{"formula": "CsCu₂BiCl₆", "sg": "R-3", "xc": "LDA", "mean electron mass [m_e]": 0.64}
{"formula": "VMo3Cu4Al4", "sg": "I4mm", "case": "at 16 GPa", "xc": "r2SCAN", "density of states within about 0.4 eV of the Fermi level [states/eV per atom]": 0.445}
{"formula": "ThOsH₆", "sg": "R-3m", "xc": "SevenNet-l3i5 (machine-learned potential)", "elastic constant C11 [GPa]": 166.5, "elastic constant C12 [GPa]": 125.5, "elastic constant C13 [GPa]": 72.30, "elastic constant C33 [GPa]": 116.5, "elastic constant C44 [GPa]": -0.12}
{"formula": "Cu₂B₂S₃Se", "sg": "C2", "case": "+2% biaxial strain parallel to (001)", "xc": "PBEsol", "lowest optical phonon at the zone centre (negative if imaginary) [cm⁻¹]": 91.97, "mean electronic relative permittivity": 9.011, "long-wavelength refractive index (mean over directions)": 3.002}
{"formula": "CsLuSe2", "sg": "P-3m1", "xc": "LDA", "energy of formation [eV/atom]": -1.7}
{"formula": "LaPdBi", "sg": "F-43m", "xc": "B3LYP", "calculated smallest direct gap [eV]": 1.189}
{"formula": "Sc₂VZn", "sg": "P4/mmm", "xc": "r2SCAN", "remark": "not the ground state; doubtful", "density of states within about 0.2 eV of the Fermi level [states/eV per atom]": 1.036, "mean Fermi velocity [10⁵ m/s]": 2.596}
{"formula": "1T-titanium ditelluride", "case": "applied [1-100]–[11-20] shear of +3%", "xc": "HSE06+D3(BJ)", "density of states within about 0.2 eV of the Fermi level [states/eV per atom]": 0.319, "mean Fermi velocity [10⁵ m/s]": 5.411, "energy relative to the unstrained cell [meV/atom]": 2.896, "shear stress [GPa]": 1.237}
{"formula": "Mg₃Pt₃Ge", "sg": "R-3m", "case": "using the Mg₃Rh₃Ge cell parameters", "xc": "HSE06", "calculated band gap [eV]": 0.0}
{"formula": "molybdenum mononitride", "sg": "P6₃/mmc", "case": "+1% axial strain along [0001] at fixed cross-section", "xc": "r2SCAN", "remark": "without LO-TO splitting", "top optical phonon [cm-1]": 585}
{"formula": "SnIn₄S₇", "sg": "P-3m1", "xc": "r2SCAN", "remark": "doubtful: it includes the strain energy of another functional's geometry", "energy of formation [eV/atom]": -0.7}
{"formula": "SrIn₂Se₄", "sg": "I422", "xc": "r2SCAN", "energy of formation [eV/atom]": -1.2}